Calculated properties

HSE06+D3(BJ) predicts that AuAsS (space group Cm) (remark: doubtful) has a formation energy from the elements of 0.11 eV per atom.
AFQMC gives ordered PbS0.5Te0.5 (space group R-3m) an energy of cohesion of 3.547 eV per atom.
Stillinger-Weber (force field) predicts that Zn6S3Se2Te (space group P3m1) has a volume per atom of 22.5 Å³ per atom.
LDA predicts that HfSiO4 (hafnium(IV) silicate) (space group I4_1/amd) has a computed band-gap energy of 5.20 eV. Experimentally, HfSiO4 (amorphous) has a band gap of 6.0 eV.
DD-RSH-CAM predicts that AuC2N3 (space group Cmcm) (+2.4% biaxial strain in the (001) plane, other dimensions held) (remark: doubtful: the step to a band edge, which was taken from another method's bands, may not hold here) has a computed smallest valence-to-conduction band gap at the same k-point of 4.997 eV.
r²SCAN+SOC gives Co3TiB (space group Pm-3m) (lattice fixed to that of ZrCo3B) (remark: doubtful) an electronic density of states near the Fermi level (within about 0.2 eV) of 0.585 states/eV per atom, a largest on-site spin moment of 1.275 μ_B and a maximum on-site orbital magnetic moment (absolute value) of 0.044 μ_B.
r2SCAN gives Ag2SiSeTe2 (space group Cmc2_1) an electron effective mass of 0.13 m_e.
PBEsol predicts that SrSnWO6 (space group P312) has a single-crystal elastic constant C33 of 91.32 GPa, a single-crystal elastic constant C44 of 35.70 GPa, a Poisson's ratio (Hill) of 0.310, a longitudinal wave velocity of the polycrystalline aggregate of 4.856 km s⁻¹, a shear sound speed (polycrystalline) of 2.548 km s⁻¹ and a θD from elastic constants of 348.6 K.